DFT results

Q: What does WC give for Cs$_{3}$Rb$_{2}$CuSb$_{2}$ (R$\bar{3}$m) (remark: doubtful: it includes the strain energy of another functional's geometry)?
A: The formation enthalpy is -0.4 eV/atom.

Task: estimate the MS-B86bl result for delta-FeAl$_{3}$Si$_{2}$ (Pbcn).
Answer: formation enthalpy -0.2 eV/atom

Q: What does rVV10 give for Hf2Ta2Se2Te5S (Cm)?
A: The formation enthalpy is -0.7 eV/atom.

Q: What does WC give for dolomite-type CaB$_{2}$SnO$_{6}$?
A: The formation enthalpy is -2.5 eV/atom.